Relaxed structures from a DFT study of the reaction O-H* + O-AlMe(OiPr)* → (O)2Al(OiPr)* + CH4 (later ligand exchange; following O-H* + AlMe2(OiPr) → O-AlMe(OiPr)* + CH4; the grafted Al is bonded to one O and one OH of the surface) on α-cristobalite SiO2(101) with 4.9 single silanols per nm²

They can include metastable forms, forms that only their symmetry keeps from distorting, and reference structures, such as a clean host or a free molecule. Many lattices were held, and may come from another functional. Learned potentials proposed many of the starting structures, and made any amorphous part.

A slab (1 Al, 4 C, 25 H, 65 O and 32 Si atoms), relaxed in r2SCAN+rVV10 with the first 40 atoms held:
127
Lattice="12.8567 0 0 -2.0524 12.6918 0 0 0 25" pbc="T T F"
H 7.08 2.814 6
H 3.353 5.987 6
H -0.375 9.16 6
H 8.755 12.333 6
H 1.73 0.184 6.474
H 10.859 3.357 6.474
H 7.132 6.53 6.474
H 3.405 9.703 6.474
O 5.86 1.102 7.332
O 2.133 4.275 7.332
O 11.262 7.448 7.332
O 7.535 10.621 7.332
Si 6.589 2.542 7.355
Si 2.862 5.715 7.355
Si -0.866 8.888 7.355
Si 8.264 12.061 7.355
Si 2.254 0.294 7.843
O 9.266 0.518 7.774
Si 11.383 3.467 7.843
O 5.539 3.691 7.774
Si 7.656 6.64 7.843
O 1.812 6.864 7.774
Si 3.929 9.813 7.843
O 10.942 10.037 7.774
O 0 2.816 7.898
O 9.129 5.989 7.898
O 5.402 9.162 7.898
O 1.675 12.335 7.898
Si 5.232 0.017 8.345
O 2.383 1.84 8.29
Si 1.505 3.19 8.345
O 11.512 5.013 8.29
Si 10.634 6.363 8.345
O 7.785 8.186 8.29
Si 6.907 9.536 8.345
O 4.058 11.358 8.29
O 7.806 2.577 8.414
O 4.078 5.75 8.414
O 0.351 8.923 8.414
O 9.48 12.096 8.414
Si 9.106 1.721 8.855
O 10.41 2.676 8.866
Si 5.375 4.893 8.86
O 6.683 5.842 8.87
Si 1.649 8.069 8.861
O 2.96 9.013 8.866
Si 10.777 11.239 8.853
O -0.774 12.192 8.868
O 5.292 0.659 9.816
O 1.545 3.823 9.827
O 10.669 6.979 9.833
O 6.928 10.152 9.835
O 8.918 1.169 10.361
O 5.156 4.351 10.375
O 1.428 7.55 10.376
O 10.535 10.688 10.351
Si 4.64 0.319 11.246
O 0.066 2.142 11.216
O 1.842 11.581 11.173
Si 0.861 3.553 11.255
O 9.183 5.33 11.264
Si 10.001 6.732 11.274
O 5.532 8.453 11.288
Si 6.29 9.89 11.291
O 3.571 1.502 11.566
O -0.134 4.763 11.61
O 9.004 7.954 11.599
O 5.263 11.079 11.644
Si 9.386 1.346 11.902
Si 5.638 4.494 11.916
Si 1.914 7.722 11.916
Si 11.075 10.85 11.87
O -0.306 10.23 11.983
O 10.869 0.746 12.128
O 7.118 3.893 12.107
O 3.391 7.092 12.074
O 9.49 2.906 12.334
O -1.672 12.411 12.303
O 5.785 0.39 12.376
Si 12.419 1.102 12.364
O 2.032 3.508 12.383
Si 8.659 4.287 12.397
O 5.703 6.032 12.413
O 11.155 6.719 12.407
Si 4.924 7.454 12.419
O 2.016 9.256 12.413
O 7.467 9.925 12.401
Si 1.207 10.667 12.378
Si 3.351 2.636 12.675
O 8.36 0.53 12.834
O 4.624 3.604 12.843
Si -0.369 5.878 12.768
Si 8.785 9.063 12.762
O 10.067 10.044 12.847
Si 5.04 12.207 12.794
O 0.9 6.867 12.85
O 1.295 11.503 13.723
O -0.074 1.764 13.822
O 8.929 4.924 13.873
O 5.162 8.111 13.889
H -0.425 2.645 14.019
H 8.66 5.839 14.033
H 4.852 9.015 14.047
O 2.966 1.798 14.094
O -0.6 5.088 14.177
O 8.545 8.274 14.168
O 4.8 11.461 14.2
H 2.01 1.916 14.285
H 11.349 5.126 14.505
H 7.659 8.378 14.536
H 6.428 2.379 14.622
H 4.139 11.95 14.776
Al 3.397 0.045 14.929
O 5.055 0.255 15.402
H 7.537 1.293 15.478
C 6.706 1.993 15.606
H 0.987 0.053 15.816
H 7.055 2.829 16.218
C 1.987 0.036 16.263
C 5.527 1.296 16.264
H 4.718 2.033 16.404
H -0.014 11.821 16.876
H 2.044 0.885 16.955
H 4.63 12.656 17.498
C 5.886 0.705 17.616
H 5.019 0.211 18.062
H 6.235 1.482 18.302

A slab (1 Al, 4 C, 25 H, 65 O and 32 Si atoms), relaxed in r2SCAN+rVV10 with the first 40 atoms held:
127
Lattice="12.8567 0 0 -2.0524 12.6918 0 0 0 25" pbc="T T F"
H 7.08 2.814 6
H 3.353 5.987 6
H -0.375 9.16 6
H 8.755 12.333 6
H 1.73 0.184 6.474
H 10.859 3.357 6.474
H 7.132 6.53 6.474
H 3.405 9.703 6.474
O 5.86 1.102 7.332
O 2.133 4.275 7.332
O 11.262 7.448 7.332
O 7.535 10.621 7.332
Si 6.589 2.542 7.355
Si 2.862 5.715 7.355
Si -0.866 8.888 7.355
Si 8.264 12.061 7.355
Si 2.254 0.294 7.843
O 9.266 0.518 7.774
Si 11.383 3.467 7.843
O 5.539 3.691 7.774
Si 7.656 6.64 7.843
O 1.812 6.864 7.774
Si 3.929 9.813 7.843
O 10.942 10.037 7.774
O 0 2.816 7.898
O 9.129 5.989 7.898
O 5.402 9.162 7.898
O 1.675 12.335 7.898
Si 5.232 0.017 8.345
O 2.383 1.84 8.29
Si 1.505 3.19 8.345
O 11.512 5.013 8.29
Si 10.634 6.363 8.345
O 7.785 8.186 8.29
Si 6.907 9.536 8.345
O 4.058 11.358 8.29
O 7.806 2.577 8.414
O 4.078 5.75 8.414
O 0.351 8.923 8.414
O 9.48 12.096 8.414
Si 9.103 1.721 8.845
Si 5.379 4.897 8.847
O 10.408 2.672 8.866
O 6.682 5.849 8.866
Si 1.65 8.068 8.853
O 2.955 9.02 8.865
Si 10.776 11.238 8.857
O -0.773 12.19 8.864
O 10.634 6.972 9.846
O 6.922 10.188 9.816
O 5.371 0.591 9.857
O 1.525 3.754 9.862
O 8.858 1.146 10.328
O 5.163 4.336 10.339
O 1.443 7.519 10.357
O 10.552 10.684 10.355
O 1.644 11.689 11.133
Si 4.535 0.37 11.202
O 5.411 8.554 11.233
Si 6.235 9.948 11.247
O -0.079 2.186 11.292
Si 0.842 3.519 11.308
O 9.137 5.349 11.289
Si 9.961 6.745 11.298
O 3.64 1.679 11.439
O 5.21 11.175 11.546
O -0.086 4.806 11.62
O 8.982 7.979 11.645
Si 9.303 1.361 11.865
Si 5.619 4.559 11.875
Si 1.917 7.763 11.888
Si 11.012 10.896 11.897
O 10.737 0.67 12.104
O 7.066 3.886 12.112
O 3.376 7.125 12.13
O -0.377 10.262 12.104
O 9.461 2.919 12.255
O 5.754 6.123 12.259
O 2.017 9.328 12.272
O -1.756 12.459 12.295
Si 12.269 1.113 12.41
Si 8.603 4.287 12.397
O 11.119 6.67 12.433
Si 4.927 7.503 12.377
O 7.382 9.945 12.377
Si 1.154 10.699 12.356
O 1.967 3.402 12.472
O 5.523 0.236 12.575
Si 3.388 2.667 12.726
O 8.155 0.663 12.78
O 4.533 3.813 12.802
Si -0.343 5.922 12.76
O 0.863 6.992 12.848
Si 8.715 9.111 12.787
Si 4.992 12.19 12.777
O 9.976 10.115 12.853
O 1.398 11.478 13.73
O 5.247 8.119 13.848
O 12.449 1.715 13.901
O 8.706 4.894 13.894
O 3.463 1.74 14.024
H 5.027 9.045 14.028
H 12.288 2.653 14.052
O 4.928 11.328 14.134
Al 4.257 0.223 14.206
O -0.519 5.148 14.189
H 9.514 5.337 14.17
O 8.512 8.452 14.248
H 7.626 8.115 14.43
H 6.283 2.517 14.762
H 0.099 5.368 14.89
H 4.457 11.784 14.887
H 7.63 1.57 15.43
O 5.36 0.105 15.514
C 6.712 2.111 15.683
H 1.75 0.846 15.865
H -0.415 11.765 15.94
H 6.981 2.956 16.322
C 5.73 1.192 16.387
C -0.18 12.665 16.507
H 4.817 1.757 16.624
H 0.845 12.605 16.878
H 7.2 0.019 17.434
H 1.194 0.056 17.356
C 6.297 0.596 17.658
H 3.518 12.622 18.129
H 6.56 1.383 18.369

A slab (1 Al, 3 C, 21 H, 65 O and 32 Si atoms), relaxed in r2SCAN+rVV10 with the first 40 atoms held:
122
Lattice="12.8567 0 0 -2.0524 12.6918 0 0 0 25" pbc="T T F"
H 7.08 2.814 6
H 3.353 5.987 6
H -0.375 9.16 6
H 8.755 12.333 6
H 1.73 0.184 6.474
H 10.859 3.357 6.474
H 7.132 6.53 6.474
H 3.405 9.703 6.474
O 5.86 1.102 7.332
O 2.133 4.275 7.332
O 11.262 7.448 7.332
O 7.535 10.621 7.332
Si 6.589 2.542 7.355
Si 2.862 5.715 7.355
Si -0.866 8.888 7.355
Si 8.264 12.061 7.355
Si 2.254 0.294 7.843
O 9.266 0.518 7.774
Si 11.383 3.467 7.843
O 5.539 3.691 7.774
Si 7.656 6.64 7.843
O 1.812 6.864 7.774
Si 3.929 9.813 7.843
O 10.942 10.037 7.774
O 0 2.816 7.898
O 9.129 5.989 7.898
O 5.402 9.162 7.898
O 1.675 12.335 7.898
Si 5.232 0.017 8.345
O 2.383 1.84 8.29
Si 1.505 3.19 8.345
O 11.512 5.013 8.29
Si 10.634 6.363 8.345
O 7.785 8.186 8.29
Si 6.907 9.536 8.345
O 4.058 11.358 8.29
O 7.806 2.577 8.414
O 4.078 5.75 8.414
O 0.351 8.923 8.414
O 9.48 12.096 8.414
Si 9.108 1.723 8.842
Si 5.38 4.894 8.847
O 10.408 2.678 8.863
O 6.679 5.852 8.863
Si 1.649 8.066 8.86
O 2.954 9.019 8.865
Si 10.776 11.237 8.855
O -0.774 12.19 8.865
O 10.645 7.017 9.817
O 6.874 10.177 9.828
O 5.36 0.589 9.86
O 1.513 3.775 9.854
O 8.909 1.15 10.332
O 5.195 4.292 10.329
O 1.433 7.52 10.364
O 10.545 10.675 10.35
Si 4.51 0.382 11.198
O 9.092 5.416 11.208
Si 9.933 6.802 11.244
O 1.63 11.694 11.153
O -0.084 2.186 11.251
Si 0.81 3.542 11.289
O 5.359 8.611 11.315
Si 6.193 9.994 11.279
O 3.607 1.693 11.41
O -0.131 4.811 11.614
O 8.943 8.034 11.562
O 5.216 11.258 11.586
Si 9.303 1.441 11.87
Si 5.611 4.576 11.868
Si 1.868 7.754 11.913
Si 10.99 10.893 11.894
O -0.401 10.277 12.129
O 10.725 0.763 12.218
O 9.478 3.011 12.194
O 7.075 3.97 12.192
O 5.714 6.151 12.169
O 3.327 7.122 12.166
O 1.967 9.322 12.288
O -1.777 12.466 12.262
Si 12.284 1.139 12.398
Si 8.625 4.373 12.364
O 11.083 6.764 12.379
Si 4.871 7.511 12.415
O 7.365 9.999 12.39
Si 1.135 10.705 12.38
O 1.936 3.427 12.456
O 5.49 0.29 12.583
Si 3.357 2.684 12.695
Si -0.434 5.933 12.745
Si 8.677 9.119 12.741
O 8.113 0.801 12.759
O 4.525 3.805 12.784
O 0.799 6.97 12.847
Si 4.989 12.29 12.806
O 9.938 10.125 12.85
O 1.379 11.503 13.744
O 8.892 5.05 13.824
O 12.521 1.822 13.863
O 5.061 8.056 13.919
O 3.36 1.737 13.988
H 9.812 5.031 14.132
O 8.339 8.361 14.137
Al 4.247 0.259 14.181
H 0.537 1.684 14.248
O -0.799 5.199 14.155
H 8.625 7.445 14.24
H 5.936 8.341 14.21
O 4.966 11.526 14.204
H -0.435 4.318 14.304
H 6.299 2.553 14.643
H 4.463 11.962 14.941
O 5.279 0.235 15.546
H 7.59 1.639 15.454
C 6.675 2.217 15.615
H 6.932 3.108 16.194
C 5.639 1.38 16.344
H 4.733 1.984 16.496
H 7.033 0.26 17.542
C 6.139 0.877 17.682
H 5.377 0.271 18.175
H 6.398 1.714 18.336

A slab (1 Al, 3 C, 21 H, 65 O and 32 Si atoms), relaxed in r2SCAN+rVV10 with the first 40 atoms held:
122
Lattice="12.8567 0 0 -2.0524 12.6918 0 0 0 25" pbc="T T F"
H 7.08 2.814 6
H 3.353 5.987 6
H -0.375 9.16 6
H 8.755 12.333 6
H 1.73 0.184 6.474
H 10.859 3.357 6.474
H 7.132 6.53 6.474
H 3.405 9.703 6.474
O 5.86 1.102 7.332
O 2.133 4.275 7.332
O 11.262 7.448 7.332
O 7.535 10.621 7.332
Si 6.589 2.542 7.355
Si 2.862 5.715 7.355
Si -0.866 8.888 7.355
Si 8.264 12.061 7.355
Si 2.254 0.294 7.843
O 9.266 0.518 7.774
Si 11.383 3.467 7.843
O 5.539 3.691 7.774
Si 7.656 6.64 7.843
O 1.812 6.864 7.774
Si 3.929 9.813 7.843
O 10.942 10.037 7.774
O 0 2.816 7.898
O 9.129 5.989 7.898
O 5.402 9.162 7.898
O 1.675 12.335 7.898
Si 5.232 0.017 8.345
O 2.383 1.84 8.29
Si 1.505 3.19 8.345
O 11.512 5.013 8.29
Si 10.634 6.363 8.345
O 7.785 8.186 8.29
Si 6.907 9.536 8.345
O 4.058 11.358 8.29
O 7.806 2.577 8.414
O 4.078 5.75 8.414
O 0.351 8.923 8.414
O 9.48 12.096 8.414
Si 9.108 1.723 8.842
Si 5.38 4.894 8.847
O 10.408 2.678 8.863
O 6.679 5.852 8.863
Si 1.649 8.067 8.861
O 2.955 9.019 8.864
Si 10.776 11.237 8.855
O -0.774 12.191 8.864
O 10.644 7.016 9.818
O 6.877 10.176 9.828
O 5.36 0.587 9.861
O 1.512 3.777 9.854
O 8.908 1.151 10.333
O 5.196 4.293 10.33
O 1.432 7.523 10.366
O 10.546 10.675 10.35
Si 4.512 0.383 11.2
O -0.089 2.19 11.248
O 9.088 5.418 11.209
Si 9.931 6.803 11.244
O 1.63 11.696 11.156
Si 0.806 3.544 11.287
O 5.355 8.615 11.316
Si 6.193 9.995 11.278
O 3.609 1.696 11.406
O -0.133 4.815 11.612
O 8.942 8.037 11.56
O 5.218 11.264 11.575
Si 9.301 1.442 11.871
Si 5.609 4.578 11.869
Si 1.865 7.758 11.915
Si 10.989 10.896 11.895
O -0.403 10.281 12.134
O 10.723 0.765 12.22
O 9.473 3.013 12.196
O 7.071 3.973 12.197
O 5.711 6.154 12.169
O 3.323 7.124 12.167
O 1.964 9.325 12.293
O -1.778 12.47 12.258
Si 12.282 1.142 12.396
Si 8.622 4.376 12.366
O 11.08 6.766 12.379
Si 4.867 7.514 12.416
O 7.362 10 12.391
Si 1.134 10.709 12.385
O 1.932 3.426 12.453
O 5.491 0.292 12.586
Si 3.354 2.685 12.689
Si -0.436 5.936 12.745
Si 8.676 9.121 12.741
O 8.112 0.801 12.761
O 4.518 3.811 12.783
O 0.797 6.973 12.848
O 9.936 10.129 12.849
Si 4.989 12.287 12.801
O 1.378 11.51 13.747
O 8.892 5.053 13.825
O 12.522 1.825 13.861
O 5.055 8.057 13.921
O 3.357 1.739 13.983
H 9.812 5.036 14.13
O 8.342 8.362 14.137
Al 4.247 0.264 14.192
H 0.537 1.683 14.246
O -0.801 5.2 14.154
H 8.622 7.444 14.237
H 5.926 8.357 14.21
O 4.972 11.512 14.193
H -0.439 4.318 14.301
H 4.439 11.925 14.923
H 5.821 2.809 14.954
H 7.323 1.869 15.1
O 5.284 0.192 15.55
C 6.489 2.302 15.659
H 6.895 3.058 16.337
C 5.737 1.233 16.434
H 3.866 2.3 16.539
H 6.428 0.743 17.133
C 4.566 1.798 17.214
H 4.038 1.003 17.745
H 4.916 2.53 17.948

A slab (1 Al, 3 C, 21 H, 65 O and 32 Si atoms), relaxed in r2SCAN+rVV10 with the first 40 atoms held:
122
Lattice="12.8567 0 0 -2.0524 12.6918 0 0 0 25" pbc="T T F"
H 7.08 2.814 6
H 3.353 5.987 6
H -0.375 9.16 6
H 8.755 12.333 6
H 1.73 0.184 6.474
H 10.859 3.357 6.474
H 7.132 6.53 6.474
H 3.405 9.703 6.474
O 5.86 1.102 7.332
O 2.133 4.275 7.332
O 11.262 7.448 7.332
O 7.535 10.621 7.332
Si 6.589 2.542 7.355
Si 2.862 5.715 7.355
Si -0.866 8.888 7.355
Si 8.264 12.061 7.355
Si 2.254 0.294 7.843
O 9.266 0.518 7.774
Si 11.383 3.467 7.843
O 5.539 3.691 7.774
Si 7.656 6.64 7.843
O 1.812 6.864 7.774
Si 3.929 9.813 7.843
O 10.942 10.037 7.774
O 0 2.816 7.898
O 9.129 5.989 7.898
O 5.402 9.162 7.898
O 1.675 12.335 7.898
Si 5.232 0.017 8.345
O 2.383 1.84 8.29
Si 1.505 3.19 8.345
O 11.512 5.013 8.29
Si 10.634 6.363 8.345
O 7.785 8.186 8.29
Si 6.907 9.536 8.345
O 4.058 11.358 8.29
O 7.806 2.577 8.414
O 4.078 5.75 8.414
O 0.351 8.923 8.414
O 9.48 12.096 8.414
Si 9.11 1.723 8.847
O 10.408 2.679 8.865
Si 5.378 4.893 8.852
O 6.679 5.849 8.864
Si 1.648 8.061 8.851
O 2.951 9.02 8.866
Si 10.782 11.237 8.859
O -0.775 12.197 8.863
O 1.512 3.852 9.809
O 10.652 7.013 9.82
O 6.915 10.163 9.832
O 5.246 0.643 9.851
O 8.935 1.151 10.347
O 5.191 4.299 10.342
O 1.432 7.448 10.327
O 10.608 10.666 10.361
O 0.033 2.197 11.218
Si 0.809 3.622 11.236
O 9.125 5.406 11.227
O 1.626 11.713 11.2
Si 4.483 0.419 11.251
Si 9.952 6.802 11.252
O 5.409 8.567 11.293
Si 6.242 9.95 11.28
O -0.22 4.826 11.546
O 3.546 1.666 11.642
O 8.96 8.034 11.565
O 5.268 11.211 11.583
Si 9.392 1.422 11.876
Si 5.64 4.557 11.879
Si 1.895 7.684 11.861
Si 11.05 10.898 11.908
O 3.362 7.063 12.106
O 10.843 0.801 12.194
O 9.505 2.992 12.218
O 7.105 3.939 12.167
O 5.765 6.129 12.203
O 2.009 9.26 12.168
O -0.354 10.275 12.218
O -1.694 12.474 12.244
Si 12.404 1.168 12.384
O 1.97 3.671 12.353
Si 8.649 4.354 12.37
O 11.096 6.796 12.396
Si 4.893 7.479 12.391
O 7.391 9.972 12.415
Si 1.209 10.647 12.38
O 5.598 0.318 12.49
Si -0.437 5.924 12.724
O 8.277 0.691 12.802
Si 3.279 2.823 12.774
O 4.572 3.798 12.827
O 0.834 6.919 12.818
Si 8.724 9.116 12.753
O 9.969 10.143 12.844
Si 5.062 12.276 12.771
O -0.177 1.87 13.828
O 8.897 5.026 13.835
O 1.637 11.305 13.778
O 5.025 8.068 13.889
H 0.741 1.839 14.147
O -0.783 5.167 14.124
O 2.879 2.191 14.199
H 9.812 4.994 14.154
H 5.899 8.311 14.217
O 8.418 8.363 14.158
O 4.653 11.683 14.2
H -0.407 4.289 14.265
H 8.706 7.448 14.257
Al 2.992 12.221 14.272
H 6.947 2.046 14.707
H 3.543 1.686 14.75
H 5.707 3.244 15.128
O 4.68 0.752 15.407
C 6.382 2.485 15.534
H 7.095 2.981 16.197
C 5.6 1.428 16.292
H 6.297 0.676 16.685
H 4.087 2.757 17.049
C 4.795 2.016 17.433
H 4.233 1.237 17.953
H 5.454 2.511 18.151

A slab (1 Al, 3 C, 21 H, 65 O and 32 Si atoms), relaxed in r2SCAN+rVV10 with the first 40 atoms held:
122
Lattice="12.8567 0 0 -2.0524 12.6918 0 0 0 25" pbc="T T F"
H 7.08 2.814 6
H 3.353 5.987 6
H -0.375 9.16 6
H 8.755 12.333 6
H 1.73 0.184 6.474
H 10.859 3.357 6.474
H 7.132 6.53 6.474
H 3.405 9.703 6.474
O 5.86 1.102 7.332
O 2.133 4.275 7.332
O 11.262 7.448 7.332
O 7.535 10.621 7.332
Si 6.589 2.542 7.355
Si 2.862 5.715 7.355
Si -0.866 8.888 7.355
Si 8.264 12.061 7.355
Si 2.254 0.294 7.843
O 9.266 0.518 7.774
Si 11.383 3.467 7.843
O 5.539 3.691 7.774
Si 7.656 6.64 7.843
O 1.812 6.864 7.774
Si 3.929 9.813 7.843
O 10.942 10.037 7.774
O 0 2.816 7.898
O 9.129 5.989 7.898
O 5.402 9.162 7.898
O 1.675 12.335 7.898
Si 5.232 0.017 8.345
O 2.383 1.84 8.29
Si 1.505 3.19 8.345
O 11.512 5.013 8.29
Si 10.634 6.363 8.345
O 7.785 8.186 8.29
Si 6.907 9.536 8.345
O 4.058 11.358 8.29
O 7.806 2.577 8.414
O 4.078 5.75 8.414
O 0.351 8.923 8.414
O 9.48 12.096 8.414
Si 9.108 1.723 8.842
Si 5.381 4.895 8.847
O 10.408 2.678 8.863
O 6.679 5.852 8.863
Si 1.649 8.067 8.86
O 2.955 9.019 8.865
Si 10.777 11.237 8.854
O -0.774 12.191 8.865
O 10.643 7.018 9.817
O 6.879 10.177 9.827
O 5.36 0.59 9.86
O 1.51 3.775 9.855
O 8.909 1.146 10.331
O 5.197 4.293 10.33
O 10.546 10.669 10.347
O 1.434 7.526 10.366
Si 4.512 0.387 11.2
O 9.088 5.424 11.213
Si 9.93 6.809 11.244
O 1.628 11.702 11.153
O -0.094 2.201 11.264
Si 0.808 3.551 11.293
O 5.358 8.62 11.319
Si 6.194 10.001 11.277
O 3.611 1.7 11.411
O -0.123 4.828 11.618
O 8.942 8.044 11.563
O 5.219 11.27 11.569
Si 9.303 1.442 11.868
Si 5.612 4.58 11.868
Si 1.87 7.766 11.915
Si 10.992 10.896 11.89
O -0.401 10.28 12.131
O 10.723 0.763 12.222
O 9.476 3.013 12.183
O 7.074 3.975 12.198
O 5.713 6.156 12.165
O 3.326 7.129 12.169
O -1.774 12.472 12.244
O 1.971 9.333 12.29
Si 12.282 1.14 12.401
Si 8.626 4.375 12.366
O 11.081 6.774 12.379
Si 4.872 7.517 12.416
O 7.364 10.011 12.39
Si 1.134 10.713 12.382
O 1.936 3.432 12.457
O 5.491 0.292 12.586
Si 3.358 2.69 12.693
Si -0.433 5.95 12.746
Si 8.676 9.13 12.741
O 8.112 0.806 12.762
O 4.523 3.815 12.786
O 9.938 10.136 12.85
Si 4.991 12.291 12.798
O 0.799 6.988 12.85
O 1.374 11.516 13.745
O 8.901 5.04 13.828
O 12.524 1.799 13.875
O 5.062 8.055 13.924
O 3.364 1.745 13.989
H 9.823 5.026 14.128
O 8.337 8.377 14.139
Al 4.248 0.266 14.192
O -0.804 5.223 14.158
H 5.933 8.356 14.209
O 4.978 11.51 14.187
H 0.54 1.651 14.256
H -0.39 4.374 14.348
H 8.638 7.468 14.253
H 4.443 11.917 14.918
H 5.804 2.813 15.036
H 7.315 1.886 15.166
O 5.284 0.18 15.548
C 6.472 2.293 15.731
H 6.864 3.032 16.434
C 5.726 1.193 16.467
H 3.85 2.246 16.6
H 6.418 0.686 17.152
C 4.546 1.72 17.261
H 4.017 0.9 17.752
H 4.883 2.422 18.028

A slab (1 Al, 3 C, 21 H, 65 O and 32 Si atoms), relaxed in r2SCAN+rVV10 with the first 40 atoms held:
122
Lattice="12.8567 0 0 -2.0524 12.6918 0 0 0 25" pbc="T T F"
H 7.08 2.814 6
H 3.353 5.987 6
H -0.375 9.16 6
H 8.755 12.333 6
H 1.73 0.184 6.474
H 10.859 3.357 6.474
H 7.132 6.53 6.474
H 3.405 9.703 6.474
O 5.86 1.102 7.332
O 2.133 4.275 7.332
O 11.262 7.448 7.332
O 7.535 10.621 7.332
Si 6.589 2.542 7.355
Si 2.862 5.715 7.355
Si -0.866 8.888 7.355
Si 8.264 12.061 7.355
Si 2.254 0.294 7.843
O 9.266 0.518 7.774
Si 11.383 3.467 7.843
O 5.539 3.691 7.774
Si 7.656 6.64 7.843
O 1.812 6.864 7.774
Si 3.929 9.813 7.843
O 10.942 10.037 7.774
O 0 2.816 7.898
O 9.129 5.989 7.898
O 5.402 9.162 7.898
O 1.675 12.335 7.898
Si 5.232 0.017 8.345
O 2.383 1.84 8.29
Si 1.505 3.19 8.345
O 11.512 5.013 8.29
Si 10.634 6.363 8.345
O 7.785 8.186 8.29
Si 6.907 9.536 8.345
O 4.058 11.358 8.29
O 7.806 2.577 8.414
O 4.078 5.75 8.414
O 0.351 8.923 8.414
O 9.48 12.096 8.414
Si 9.103 1.72 8.845
Si 5.379 4.896 8.848
O 10.408 2.672 8.865
O 6.681 5.849 8.865
Si 1.651 8.069 8.853
O 2.956 9.021 8.865
Si 10.777 11.238 8.857
O -0.772 12.191 8.863
O 10.632 6.974 9.843
O 6.92 10.184 9.818
O 5.371 0.592 9.857
O 1.521 3.758 9.862
O 8.852 1.143 10.325
O 5.162 4.334 10.339
O 1.444 7.522 10.358
O 10.559 10.685 10.356
O 1.647 11.69 11.14
Si 4.536 0.372 11.201
O 5.408 8.553 11.236
O -0.08 2.189 11.288
Si 0.841 3.523 11.309
O 9.133 5.352 11.286
Si 9.956 6.748 11.293
Si 6.235 9.944 11.251
O 3.641 1.68 11.442
O 5.211 11.173 11.548
O -0.087 4.808 11.629
O 8.975 7.983 11.635
Si 9.304 1.361 11.859
Si 5.617 4.556 11.876
Si 1.915 7.767 11.89
Si 11.014 10.899 11.899
O 10.738 0.666 12.089
O 7.065 3.883 12.111
O 3.373 7.124 12.132
O -0.374 10.27 12.115
O 9.463 2.92 12.245
O 5.751 6.12 12.259
O 2.019 9.331 12.276
O -1.757 12.464 12.295
Si 12.266 1.116 12.405
Si 8.602 4.286 12.393
O 11.116 6.679 12.424
Si 4.925 7.499 12.38
O 7.38 9.941 12.382
Si 1.158 10.703 12.367
O 1.966 3.402 12.471
O 5.529 0.242 12.573
Si 3.385 2.666 12.73
O 8.161 0.664 12.779
O 4.532 3.81 12.803
Si -0.35 5.93 12.761
O 0.856 7 12.847
Si 8.717 9.109 12.786
O 9.975 10.116 12.849
Si 4.998 12.191 12.777
O 1.413 11.482 13.739
O 12.429 1.721 13.896
O 8.706 4.891 13.89
O 5.248 8.111 13.851
O 3.463 1.735 14.027
H 12.283 2.661 14.048
H 5.026 9.035 14.037
O 4.928 11.337 14.138
Al 4.284 0.231 14.19
O -0.537 5.165 14.192
H 9.521 5.318 14.173
O 8.529 8.441 14.245
H 7.648 8.095 14.435
H 6.276 2.536 14.732
H 0.039 5.425 14.915
H 4.461 11.799 14.892
H 7.64 1.598 15.381
O 5.368 0.123 15.514
C 6.723 2.135 15.647
H 6.999 2.984 16.277
C 5.757 1.216 16.372
H 4.849 1.779 16.627
H 7.257 0.054 17.389
C 6.355 0.625 17.632
H 3.59 12.648 18.118
H 6.629 1.416 18.335
